{"compound": "triclinic AgSbAsF₁₂", "space_group": "P1", "method": "HSE12s", "calculated bandgap energy [eV]": 0.00}
{"compound": "TiNb2Mn", "space_group": "Immm", "method": "hybrid DFT (HSE06)", "volume [Å³ per atom]": 15.6}
{"compound": "monoclinic Sc₆Bi₂SbS₃", "space_group": "C2/m", "system": "+1.6% uniaxial strain along [010]", "method": "MACE-MPA-0 (machine-learned potential)", "remark": "without LO-TO splitting", "maximum zone-center phonon frequency (no LO-TO splitting) [cm-1]": 282}
{"compound": "stannite Cu₂CdSnS₄", "space_group": "I-42m", "system": "at 6 GPa", "method": "hybrid DFT (HSE06)", "remark": "without LO-TO splitting", "maximum zone-center phonon frequency (no LO-TO splitting) [cm-1]": 390}
{"compound": "D022 TiAl3", "space_group": "I4/mmm", "method": "DFT (PBEsol)", "density of states within about 0.2 eV of the Fermi energy [states/eV per atom]": 0.434, "average electron speed at the Fermi level [10⁵ m/s]": 4.638, "GH [GPa]": 92.12, "modulus of elasticity (Hill average) [GPa]": 216.7, "single-crystal elastic constant C11 [GPa]": 201.8, "single-crystal elastic constant C12 [GPa]": 90.04, "experiment": "shear modulus = 93 GPa (tI8, polycrystal, average of single-crystal constants), Young's modulus = 215 GPa, C11 = 217.7 GPa (tetragonal, single crystal), C12 = 57.7 GPa (tetragonal, single crystal)"}
{"compound": "tetragonal Cu₂HgSnTe₄", "space_group": "I-42m", "system": "+0.75% biaxial strain in the (001) plane", "method": "DFT (r2SCAN)", "calculated bandgap energy [eV]": 0.00}
{"compound": "CuAu-ordered CuAlSe2", "space_group": "P-4m2", "method": "DFT (r2SCAN)", "crystal density [g cm⁻³]": 4.782, "mean NN distance [Å]": 2.409, "lattice constant a [Å]": 3.913, "unit-cell parameter c [Å]": 5.636, "average Se-site bond length (4 nearest neighbors) [Å]": 2.411, "experiment": "CuAlSe2 (chalcopyrite, I-42d): density = 4.69 g/cm³ (298 K)"}
{"compound": "orthorhombic InSbS₃", "space_group": "Cmc2₁", "system": "+1.2% uniaxial strain along [010]", "method": "PBEsol+D3(BJ)", "elastic strain energy [meV per atom]": 0.615, "σ (uniaxial, tension positive) [GPa]": 0.720}
{"compound": "cubic SrCaSn", "space_group": "F-43m", "method": "hybrid DFT (HSE06)", "polycrystalline Poisson's ratio ν (Hill average)": 0.226, "longitudinal sound velocity vl (polycrystalline) [km s⁻¹]": 3.981, "vt (polycrystal) [km s⁻¹]": 2.369, "θD from the mean sound velocity [K]": 229.2}
{"compound": "Mg3Zn2Se5", "space_group": "R-3m", "method": "DFT (PBEsol)", "remark": "doubtful", "ε(0)": 32.2}
{"compound": "trigonal Mn₂NiPt₉", "space_group": "P-3m1", "system": "+1.6% biaxial strain in the (0001) plane", "method": "WC", "magnetic moment [μB/atom]": 0.78}
{"compound": "hexagonal SrCu₂Al", "space_group": "P6₃/mmc", "method": "DFT (r2SCAN)", "room-temperature resistivity [μΩ-cm]": 10.4}
{"compound": "RbLiCd3O4", "space_group": "Cm", "method": "DFT (r2SCAN)", "remark": "without LO-TO splitting", "maximum zone-center phonon frequency (no LO-TO splitting) [cm-1]": 519}
{"compound": "1T-PtSe2", "space_group": "P-3m1", "system": "+1.5% shear strain between [11-20] and [0001]", "method": "HSE06+D3(BJ)", "remark": "doubtful: it relaxed to a cell whose proportions differ from the given one's by over 8%", "density of states within about 0.2 eV of the Fermi energy [states/eV per atom]": 0.175, "average electron speed at the Fermi level [10⁵ m/s]": 3.918, "elastic strain energy [meV per atom]": 0.788, "shear stress σs [GPa]": 0.927}
{"compound": "tetragonal Sr₂HfS₄", "space_group": "I4/mmm", "method": "HLE16", "remark": "doubtful", "electron effective mass m* [m_0]": 0.33}
{"compound": "monoclinic RbKSe₆", "space_group": "C2/m", "method": "DFT (r2SCAN)", "formation energy [eV atom⁻¹]": -0.46}
{"compound": "cubic antiperovskite Ca₃GeO", "space_group": "Pm-3m", "system": "at 8 GPa", "method": "BLYP", "lowest optical phonon frequency at Γ (imaginary shown as negative) [cm-1]": 117.4}
{"compound": "Zr3NbPd4Ga4", "space_group": "Cm", "method": "SG4", "remark": "doubtful: it includes the strain energy of another functional's geometry", "formation energy [eV atom⁻¹]": -0.62}
{"compound": "tetragonal RbBrF", "space_group": "I4/mmm", "method": "SevenNet-0 (machine-learned potential)", "volume [Å³ per atom]": 28.7}
{"compound": "cubic TiAgSn", "space_group": "F-43m", "method": "DFT (PBEsol)", "remark": "not the ground state; without LO-TO splitting", "maximum zone-center phonon frequency (no LO-TO splitting) [cm-1]": 197}
{"compound": "monoclinic Sc₅Nb₂O₁₂", "space_group": "C2/m", "method": "AM05", "calculated bandgap energy [eV]": 0.00}
{"compound": "ZnAc2O4", "space_group": "I4/mmm", "method": "N12", "θD from the mean sound velocity [K]": 362.1}
{"compound": "rhombohedral Ca₂AuO₂Br", "space_group": "R-3m", "system": "-4.5% biaxial strain in the (0001) plane, other dimensions held", "method": "SevenNet-0 (machine-learned potential)", "elastic strain energy [meV per atom]": 37.48, "average of the two in-plane principal stresses (tension taken as positive) [GPa]": -7.152}
{"compound": "tetragonal Sc₈Zr₂ZnHg", "space_group": "I4/mmm", "method": "DFT (PBEsol)", "incompressibility [GPa]": 68}